Simulation summary

Calculations on the (10-10) surface of K2ClBr (R-3m) (7.6 Å film) with HSE06@PBE yield an E_vac − E_VBM of 6.00 eV. In the lab, TiO2 (rutile, P42/mnm) shows a mean surface energy of 2.2 J/m² (calorimetry). Calculations on the (001) surface of TiO2 (Pnma) (4.5 Å film) with DFT-PBEsol yield a surface energy per unit area of 0.79 J/m2. Calculations on RuCuBC(0 1 0) (Amm2) (7.0 Å thin film) with DFT-PBEsol yield an electron work function of 4.91 eV. Experiment gives CaCd2P2 (P-3m1) a = 4.277, c = 7.031 Å (CaAl2Si2 type, X-ray diffraction). With DFT-PBEsol, we obtain for CaCd2P2 (P-3m1) a lattice parameter along the a axis of 4.251 Å and a unit-cell parameter c of 6.928 Å.